DFT results

* AlI₃* → AlI₂* + I* on F-precovered Al/Ir-terminated IrAl(110) (9.8 F/nm²), periodic surface cell of 1.02 square nanometres: rev-vdW-DF2 (remark: the layer has a lower arrangement that the search missed; the barrier may be too high, as the path starts above the reactants' lowest state; the saddle has no imaginary mode on a rigid slab; the surface itself rearranges; the layer rearranges into a higher form than its reference, and a lower one may exist; the search may have missed a lower arrangement of the layer; may include a further rebuilding of the surface) length of the breaking Al-I bond in the transition state 3.21 Å, Q_ads^TS (Bader, net) 1.25 e, ZPE difference between transition state and initial state 0.01 eV
* surface reaction AlH(CH₃)₂I* → AlH(CH₃)₂* + I* over η2-CuAl(001) (Al/Cu termination, b < c < a setting): rev-vdW-DF2 length of the breaking Al-I bond in the transition state 3.03 Å, abs(ν_imag) at the TS, rigid slab 61 cm^-1, Q_ads^TS (Bader, net) -0.89 e, ZPE difference between transition state and initial state 0.01 eV
* AlHI* → AlH* + I* on D0₂₃-ZrAl₃(110), Al-terminated: rev-vdW-DF2 length of the breaking Al-I bond in the transition state 2.97 Å, abs(ν_imag) at the TS, rigid slab 17 cm^-1, Q_ads^TS (Bader, net) -0.64 e, ZPE difference between transition state and initial state -0.03 eV
* AlI₃(ad) → AlI₂(ad) + I(ad) on Al/Ni-terminated NiAl(110) precovered with CH₂CHCH₂ at 3.2 × 10¹⁴ cm⁻², periodic surface cell of 0.94 square nanometres: rev-vdW-DF2 (remark: the surface itself rearranges) length of the breaking Al-I bond in the transition state 3.11 Å, abs(ν_imag) at the TS, rigid slab 58 cm^-1, Q_ads^TS (Bader, net) 0.03 e, ZPE difference between transition state and initial state -0.01 eV